[GGA-PBEsol] AsBa3O in Pm-3m, no. 221: DOS near E_F (about ±0.4 eV) = 0.478 states/eV per atom